First-principles data

crystal & symmetry & method & remark & formation energy per atom [eV/atom] \\
\hline
Pt2Ni3 & Immm, no. 71 & r2SCAN meta-GGA & doubtful: it includes the strain energy of another functional's geometry & -0.1 \\